InGa3O6 (P-1), Ga on In's site by r2SCAN with HSE06 band edges -> no. of unpaired electrons for defect charge +1 1, no. of unpaired electrons for defect charge 0 0.00
ordered SiSe$_{0.5}$S$_{1.5}$ (Cm, No. 8), $\mathrm{P_{Si}}$ center by r2SCAN+rVV10 with HSE06 band edges -> ε(0/+) − E$_v$ 1.72 eV, E$_c$ − ε(0/+) 1.77 eV, ε(-/0) − E$_v$ 2.19 eV, E$_c$ − ε(-/0) 1.30 eV